Calculated properties

formula  space group  case  method  remark  vertical emission energy for radiative capture of an electron by the defect in charge state -3 [eV]  E_opt (vertical), electron photoionization to the conduction band from charge -4 [eV]
monoclinic HfO2  P21/c  Hg on Hf's site, net spin 1 μB at charge -3 and 0 μB at charge -4, in a metastable form at charge -3  HSE06  one charge is never the lowest (negative U); it has rearranged away from the named sites; such energies were too low in their lab check  0.25  3.17